[GGA-PBEsol] BiAgMg, (110)-oriented film, about 12 Å thick, with Au for the outermost Ag: density of states within about 0.2 eV of the Fermi level = 0.273 states/eV per atom
[r2SCAN+rVV10] cobalt monotelluride in No. 129, two-dimensional crystal, 4 layers: density of states within about 0.2 eV of the Fermi level = 0.890 states/eV per atom
[GGA-PBEsol] AlCu₅, (10-10)-oriented film, about 8 Å thick ({11-20} on the underlying hexagonal axes): density of states within about 0.2 eV of the Fermi level = 0.339 states/eV per atom
[GGA-PBEsol] (001) Cu₅Au₆ surface in No. 71, 17.8 Å film: density of states within about 0.2 eV of the Fermi level = 0.319 states/eV per atom